{"formula": "N_O defect near the interface of SiO2 with the polar faces of Al0.25Ga0.75N", "case": "depth 2.1 Å in a-SiO2 from interface 2 (N-face Al0.25Ga0.75N (000-1) against SiO2), site coordinated by 1 Ga and 1 Si", "xc": "TASK", "remark": "one site in one model; the same calculation in HSE06 missed its lab check", "transition level above valence band of Al0.25Ga0.75N (+2/+1) [eV]": 0.33, "transition level above valence band of Al0.25Ga0.75N (+1/0) [eV]": 0.86, "transition level above valence band of Al0.25Ga0.75N (0/-1) [eV]": 1.81}